Q: What does PBEsol give for Hg6S4SeTe in P3m1, #156 (-3% axial strain along [11-20] at fixed cross-section)?
A: The calculated VBM–CBM gap is 0.00 eV.

Q: What does HSEsol give for BeZnSnGeP4 in Aem2, #39?
A: The calculated VBM–CBM gap is 1.13 eV.

Task: estimate the HSE06 result for Ti3Pd5 in P4/mmm, #123 (-2.4% uniaxial deformation along [100]).
Answer: calculated VBM–CBM gap 0.00 eV

Q: What does HSE06 give for Y4PtAl3 in Pmm2, #25?
A: The calculated VBM–CBM gap is 0.00 eV.